Computed values

ordered In0.75Ga1.25O3 (space group Ia-3d) by DFT-r2SCAN -> average volume per atom 11.1 Å³/atom
NiCu35Ge4 (space group Pmm2), (001) facet by DFT-r2SCAN (remark: on the Cu side of (001), next to Cu) -> activation barrier Ea for dissociative adsorption of H2O(g) calculated with the r2SCAN functional 0.37 eV, r2SCAN H2O* dissociation barrier 0.93 eV, r2SCAN TS energy for H2O dissociation relative to the gas-phase molecule and clean surface 0.37 eV, H2O dissociated-state energy with the fragments next to each other (r2SCAN meta-GGA) -0.62 eV
K4Hf3Ti9N16 (space group P4mm) by DFT-r2SCAN -> enthalpy of formation -1.54 eV atom⁻¹
Y8RhSe7 (space group Cmmm), (110) surface by DFT-r2SCAN -> surface energy σ 0.84 J m⁻²
Ni6Ge2Si (space group P-62m), (10-10) surface, no spin by DFT-r2SCAN -> surface energy σ 1.86 J m⁻²
Sr4SiTeSe (space group I212121) by DFT-HSE06 -> calculated direct gap Eg^dir 1.35 eV, calculated band gap with SOC 1.34 eV
Cd2TiGeO6 (space group P21/c) by DFT-r2SCAN -> average volume per atom 10.6 Å³/atom
Cs11La13N2Se3S20 (space group Pm) by r²SCANh -> enthalpy of formation -2.14 eV atom⁻¹
Li2BeSiSe4 (space group I-4), (112) facet by DFT-r2SCAN -> surface energy σ 0.47 J m⁻²
InAs by HSEsol -> net magnetization 0.00 Bohr magnetons per atom
RbCa23Zr3TaO32 (space group Fmm2) by r²SCAN0 -> electronic dielectric constant 3.11, lowest optical phonon frequency ω_opt(Γ) 61 cm-1, highest Γ-point phonon frequency including LO–TO splitting 732 cm-1
MnCr3O6 (space group P21), (001) surface by DFT-r2SCAN -> adsorption energy of the undissociated H2 molecule with the r²SCAN meta-GGA -0.28 eV
CuPdVO6 (space group P21/m) by DFT-r2SCAN -> average volume per atom 12.6 Å³/atom
ScHf4Mo4Sn3B12 (space group P-3m1) by DFT-PBEsol -> enthalpy of formation -0.70 eV atom⁻¹
YbNi4Si (space group Cmmm) by DFT-PBEsol -> shear modulus G 80 GPa, E 207 GPa
NaLi2Ti8Ga9 (space group P4/nmm) by r²SCAN+rVV10 -> enthalpy of formation -0.46 eV atom⁻¹